First-principles data

r²SCAN gives the 197Au Mössbauer spectrum of Cu5Au2Ge (I4/mmm) a QS(Au) of 0.40 mm/s, an Au-site Vzz of 3.78 ×10²¹ V/m² and an Au-site field-gradient asymmetry parameter of 0.00.

r2SCAN with spin–orbit coupling predicts that antiperovskite Mn3PtN has a Mn orbital moment for magnetization along the c axis of 0.007 Bohr magnetons and a Mn orbital moment for magnetization along the a axis of 0.010 Bohr magnetons.

GW (G₀W₀@r2SCAN) gives DyCuS2 (Pnma) (remark: 4f levels left out) a calculated band gap Eg of 2.82 eV.

r²SCAN predicts that K2NpIr3O12 (R-3m) has a magnitude of the Ir quadrupole coupling constant of 600 MHz and a highest zero-field quadrupole resonance frequency of the Ir nuclei of 314 MHz.

r2SCAN with spin–orbit coupling predicts that KMnSbI6 (P312) has an orbital moment of Mn with magnetisation in the [0 1 0.12] direction of 0.028 Bohr magnetons and a m_orb(Mn) for M ∥ [210] of 0.028 Bohr magnetons.

r²SCAN gives SrZnPu2N4 (Cmcm) a V/N of 15.0 Å³/atom.

r²SCAN predicts that KCdAu3(CN)6 (P312) has an Au-site Vzz of -86.3 ×10²¹ V/m², an Au-site field-gradient asymmetry parameter of 0.06, a magnitude of the Au quadrupole coupling constant of 1141 MHz, a highest zero-field quadrupole resonance frequency of the Au nuclei of 571 MHz and a C-site Vzz of -6.09 ×10²¹ V/m².

r2SCAN+U gives cobalt trifluoride (CoF3) (P3_121) a convex hull distance ΔE_hull of 15 meV atom⁻¹ and a mass density of 3.50 g cm⁻³. Experimentally, CoF3 (hexagonal, R-3c) has a density of 3.88 g/cm³.